Simulation summary

Formula & Functional & Remark & Distance to the nearest W atom (at the easiest hop's saddle) [Å] & Height above the clean surface's outermost atom (at the easiest hop's saddle) [Å] & Bader charge (at the easiest hop's saddle) [e] & Magnitude of its Hirshfeld spin moment (at the easiest hop's saddle) [μB] \\
\hline
single Mn adatom on bare W-terminated WC(0001) & r2SCAN+rVV10 & functionals disagree on its spin & 2.54 & 2.10 & 0.29 & 4.30 \\